Simulation summary

amorphous InGaZnO4 of low density (5.24 g/cm³), O atom (neighbours Ga at 1.87 Å (which has 4 O), In at 2.02 Å (4 O), Zn at 2.17 Å (4 O); 1.84 Å from the defect) at an O vacancy (charge +2; the missing O was bonded to 1 In, 2 Ga and 1 Zn; nearest metals Ga at 1.9 Å, Ga at 2.0 Å, Zn at 2.1 Å, In at 2.5 Å and Zn at 3.7 Å)
functional: LAK ΔSCF on r2SCAN geometries
remark: not checked against measurements; a learned potential made the glass; includes a lasting rearrangement of the glass; without the cell's charged background, about 0.2 eV higher per unit of positive charge
O 1s core-level binding energy shift relative to the O average in the defect-free film: -0.08 eV